Computed values

Compound, Space group, Case, Functional, Energy relative to the Cm ordering with 56% unlike pairs [meV/atom]
MgZnO2, Cm, Cm order with 50% unlike pairs, PBE, 1.181
GaAlSb2, "Cm, no. 8", ordered Cm structure with 39% unlike-atom pairs, PET-MAD-S 1.6 (machine-learned potential), -2.125